Simulation summary

* one Re atom on free-standing monolayer 1H-MoS2 with one S vacancy in the upper face: r²SCAN+rVV10 (remark: this method missed its lab check; a lower state that displaces an atom of the sheet isn't counted) formation energy at the most stable site, referenced to bulk Re 3.25 eV, energy change from an adatom on the pristine sheet to the most stable site -3.02 eV